Calculated properties

Compound & Symmetry & Case & Theory & Remark & Energy of substitution [eV] \\
\hline
trigonal Lu-Cu-In compound LuCuIn & #157 & Ca-for-Lu substitution, sublattice concentration 1/9 & GGA-PBEsol & - & 0.43 \\
rhombohedral Ba-Ca-Ir compound BaCa$_{3}$Ir & #166 & Cs-for-Ba substitution, sublattice concentration 1/7 & r²SCAN+SOC & doubtful: it includes the strain energy of another functional's geometry & 0.64 \\
tetragonal tantalum arsenide & #109 & vanadium-for-Ta substitution, sublattice concentration 1/18 & GGA-PBEsol & - & 0.33 \\
MgPt3O6 & Cmmm & Ca substituting for Mg, 1 in 6 & r²SCAN-L & doubtful: it includes the strain energy of another functional's geometry & -1.04 \\
orthorhombic Ca-Zn compound Ca$_{3}$Zn & #63 & Hf-for-Ca substitution (6-fold site), sublattice concentration 1/18 & GGA-PBEsol & doubtful & 1.41 \\
monoclinic yttrium scandium indium nitride YSc$_{3}$In$_{3}$N$_{7}$ & #8 & Hg-for-In substitution (site 2 of 3), sublattice concentration 1/9 & DFT-LDA & doubtful: it includes the strain energy of another functional's geometry & 3.01 \\
orthorhombic nickel trialuminide & #62 & Si-for-Ni substitution, sublattice concentration 1/8 & BEEF-vdW & doubtful: it includes the strain energy of another functional's geometry & 2.31 \\
TaPd7 & C2/m & Li substituting for Pd (next to 8 Pd and 4 Ta), 1 in 28 & PET-MAD-S 1.6 (machine-learned potential) & - & 0.22 \\
cubic nickel aluminate & #227 & Sn-for-Al substitution, sublattice concentration 1/16 & GGA-PBEsol & - & 4.35 \\
hexagonal zinc telluride & #181 & Fe-for-Zn substitution, sublattice concentration 1/12 & GGA-PBEsol & - & 1.62 \\
triclinic LiZnBO$_{3}$ & #2 & Si-for-B substitution (site 2 of 2), sublattice concentration 1/8 & MACE-MPA-0 (machine-learned potential) & - & -0.55 \\
ScHf2Pt9 & P4/mmm & W substituting for Hf, 1 in 8 & PET-OMAD-S (machine-learned potential) & - & 3.75 \\
monoclinic titanium platinum palladium silicide TiPt$_{4}$Pd$_{3}$Si$_{8}$ & #6 & Ru-for-Pt substitution (site 3 of 4), sublattice concentration 1/8 & GGA-PBEsol & - & 0.13 \\
Y2ZrSb3 & I4/mmm & Bi substituting for Sb (next to 2 Y and 4 Zr), 1 in 15 & BEEF-vdW & - & 0.52 \\
rhombohedral sodium indium chloride Na$_{3}$InCl$_{6}$ & #146 & Hg-for-Na substitution (site 3 of 3), sublattice concentration 1/9 & N12 & doubtful: it includes the strain energy of another functional's geometry & 3.57 \\
Heusler FeCo$_{2}$Ga & - & Ag-for-Ga substitution, sublattice concentration 1/8 & r²SCAN+rVV10 & - & 2.61 \\